Q: What does rev-vdW-DF2 give for CH3CH2CHC adsorbed on Ru(0001)?
A: The nearest-neighbour C_ads–Ru_surf distance is 2.01 Å and the longest C-C bond length in the adsorbate is 1.52 Å.